ScTiP2 (scandium titanium phosphide) [P4/mmm, No. 123] by PBEsol+DMFT -> largest local d moment surviving at long times in the paramagnet 0.170 μ_B, largest unscreened (instantaneous) d-shell local moment 1.586 μ_B, quasiparticle mass renormalisation 1.159
V-Cr compound V8Cr [I4/mmm, No. 139] by PBEsol+DMFT -> largest local d moment surviving at long times in the paramagnet 0.272 μ_B, largest unscreened (instantaneous) d-shell local moment 1.963 μ_B, quasiparticle mass renormalisation 1.300
Sm2CrMoO8 (samarium chromium molybdenum oxide) [I-4m2, No. 119], uniaxial strain ε = +1.5% along [001] by PBEsol+DMFT -> largest local d moment surviving at long times in the paramagnet 1.734 μ_B, largest unscreened (instantaneous) d-shell local moment 2.178 μ_B
Sc-Mo-Co compound Sc3MoCo4 [P4/mmm, No. 123] by PBEsol+DMFT (remark: doubtful: the result may owe much to the strain of another method's geometry) -> largest local d moment surviving at long times in the paramagnet 0.791 μ_B, quasiparticle mass renormalisation 2.037
Hf2ZrVSe8 [C2/m] by PBEsol+DMFT -> largest local d moment surviving at long times in the paramagnet 1.247 μ_B, largest unscreened (instantaneous) d-shell local moment 2.059 μ_B, quasiparticle mass renormalisation 2.018
Mo-Ru-Co compound Mo2RuCo3 [R-3m, No. 166] by PBEsol+DMFT -> largest local d moment surviving at long times in the paramagnet 0.485 μ_B, largest unscreened (instantaneous) d-shell local moment 1.819 μ_B, quasiparticle mass renormalisation 1.562
La2CrAlO6 (lanthanum chromium aluminum oxide) [P4/mmm, No. 123] by PBEsol+DMFT (remark: not the ground state) -> largest local d moment surviving at long times in the paramagnet 2.843 μ_B, largest unscreened (instantaneous) d-shell local moment 2.998 μ_B
Ta-Mn-Ir compound TaMnIr2 [Pmmm, No. 47] by PBEsol+DMFT (remark: not the ground state) -> largest local d moment surviving at long times in the paramagnet 2.064 μ_B, largest unscreened (instantaneous) d-shell local moment 2.705 μ_B
SrNiS3 (strontium nickel sulfide) [P63/mmc, No. 194] by PBEsol+DMFT -> largest local d moment surviving at long times in the paramagnet 0.050 μ_B, largest unscreened (instantaneous) d-shell local moment 1.024 μ_B, quasiparticle mass renormalisation 1.047
Zr3MnAl3Si2 (zirconium manganese aluminum silicide) [P-62m, No. 189] by PBEsol+DMFT -> largest local d moment surviving at long times in the paramagnet 0.483 μ_B, largest unscreened (instantaneous) d-shell local moment 2.013 μ_B, quasiparticle mass renormalisation 1.169
Sc8Mn3SnN2 (scandium manganese tin nitride) [Amm2, No. 38], at the lattice parameters of Sc8SnGe3N2 by PBEsol+DMFT -> largest local d moment surviving at long times in the paramagnet 3.509 μ_B, largest unscreened (instantaneous) d-shell local moment 3.641 μ_B
CuTi2Sb3 [P-4m2], +5.4% shear strain between [100] and [001] by PBEsol+DMFT -> largest local d moment surviving at long times in the paramagnet 0.239 μ_B, largest unscreened (instantaneous) d-shell local moment 1.665 μ_B, quasiparticle mass renormalisation 1.207
Ir-Ni-Cu compound IrNi3Cu2 [P-3m1, No. 164] by PBEsol+DMFT -> largest local d moment surviving at long times in the paramagnet 0.214 μ_B, largest unscreened (instantaneous) d-shell local moment 1.046 μ_B, quasiparticle mass renormalisation 1.551
Y3Fe2Co6Ni [R-3m] by PBEsol+DMFT -> largest local d moment surviving at long times in the paramagnet 1.801 μ_B, largest unscreened (instantaneous) d-shell local moment 2.353 μ_B, quasiparticle mass renormalisation 2.890
Co-Pt-In compound CoPt2In3 [P-3m1, No. 164] by PBEsol+DMFT -> largest local d moment surviving at long times in the paramagnet 1.093 μ_B, largest unscreened (instantaneous) d-shell local moment 1.597 μ_B, quasiparticle mass renormalisation 2.890
Ta-Ti-W compound TaTiW4 [C2/m, No. 12] by PBEsol+DMFT -> largest local d moment surviving at long times in the paramagnet 0.084 μ_B, largest unscreened (instantaneous) d-shell local moment 1.586 μ_B, quasiparticle mass renormalisation 1.029
Mn-Fe-Ni compound MnFe2Ni [P4/mmm, No. 123] by PBEsol+DMFT -> largest local d moment surviving at long times in the paramagnet 1.096 μ_B, largest unscreened (instantaneous) d-shell local moment 2.175 μ_B, quasiparticle mass renormalisation 2.317
Ba-Co-Zn-Al compound BaCoZnAl [R3m, No. 160] by PBEsol+DMFT -> largest local d moment surviving at long times in the paramagnet 0.264 μ_B, largest unscreened (instantaneous) d-shell local moment 1.351 μ_B, quasiparticle mass renormalisation 1.327
MnFe2Al3 [Cmmm], at 6 GPa by PBEsol+DMFT -> largest local d moment surviving at long times in the paramagnet 2.312 μ_B, largest unscreened (instantaneous) d-shell local moment 2.733 μ_B
HfMnRhFe [P4222] by PBEsol+DMFT -> largest local d moment surviving at long times in the paramagnet 3.618 μ_B, largest unscreened (instantaneous) d-shell local moment 3.771 μ_B
Ti5Si (titanium silicide) [R32, No. 155] by PBEsol+DMFT -> largest local d moment surviving at long times in the paramagnet 0.175 μ_B, largest unscreened (instantaneous) d-shell local moment 1.667 μ_B, quasiparticle mass renormalisation 1.203
Ti4O5 (titanium oxide) [I4/m, No. 87], under biaxial strain of +1% in the (001) plane by PBEsol+DMFT -> largest local d moment surviving at long times in the paramagnet 0.186 μ_B, largest unscreened (instantaneous) d-shell local moment 1.435 μ_B, quasiparticle mass renormalisation 1.374
Ba3Ni2O6 (barium nickel oxide) [I4/mmm, No. 139] by PBEsol+DMFT -> largest local d moment surviving at long times in the paramagnet 0.934 μ_B, largest unscreened (instantaneous) d-shell local moment 1.477 μ_B, quasiparticle mass renormalisation 2.795
Ba-Ni-Al compound Ba2NiAl [R3m, No. 160], at the lattice parameters of Ba2PtAl by PBEsol+DMFT -> largest local d moment surviving at long times in the paramagnet 0.070 μ_B, largest unscreened (instantaneous) d-shell local moment 0.930 μ_B, quasiparticle mass renormalisation 1.087
Mn3Ga [Pm-3m] by PBEsol+DMFT -> largest local d moment surviving at long times in the paramagnet 3.178 μ_B, largest unscreened (instantaneous) d-shell local moment 3.430 μ_B
Mn-Fe-Pt-Pd compound Mn2FePtPd2 [P4mm, No. 99], uniaxial strain ε = +1.5% along [110] by PBEsol+DMFT (remark: not the ground state) -> largest local d moment surviving at long times in the paramagnet 4.039 μ_B, largest unscreened (instantaneous) d-shell local moment 4.119 μ_B
Ir-Co compound IrCo8 [I4/mmm, No. 139], 16 GPa by PBEsol+DMFT -> largest local d moment surviving at long times in the paramagnet 0.464 μ_B, largest unscreened (instantaneous) d-shell local moment 1.538 μ_B, quasiparticle mass renormalisation 1.731
Mn3P (manganese phosphide) [Cmcm, No. 63] by PBEsol+DMFT -> largest local d moment surviving at long times in the paramagnet 1.790 μ_B, largest unscreened (instantaneous) d-shell local moment 2.567 μ_B, quasiparticle mass renormalisation 3.987
GaNiSi2O6 [R3, No. 146], R3 configuration, 100% heteroatomic pairs by PBEsol+DMFT -> largest local d moment surviving at long times in the paramagnet 0.973 μ_B, largest unscreened (instantaneous) d-shell local moment 1.013 μ_B
PdZrF6 [R-3], at 3 GPa by PBEsol+DMFT -> largest local d moment surviving at long times in the paramagnet 1.842 μ_B, largest unscreened (instantaneous) d-shell local moment 1.882 μ_B
Co2LiSbSe4 [I-42m, No. 121] by PBEsol+DMFT -> largest local d moment surviving at long times in the paramagnet 1.233 μ_B, largest unscreened (instantaneous) d-shell local moment 1.774 μ_B, quasiparticle mass renormalisation 2.886
Rh-Co compound Rh2Co3 [I4/mmm, No. 139] by PBEsol+DMFT -> largest local d moment surviving at long times in the paramagnet 0.929 μ_B, largest unscreened (instantaneous) d-shell local moment 1.668 μ_B, quasiparticle mass renormalisation 2.254